Calculated properties

* Ag3AlGa2O6 (silver aluminum gallium oxide) (No. 12), uniaxially strained by +1% along [001]: MS1 atomic volume 11.8 A^3/atom